First-principles data

Q: What does rev-vdW-DF2 give for F6HgLiRb2 in #225?
A: The density of states N(E) averaged over approximately EF ± 0.4 eV is 0.460 states/eV per atom.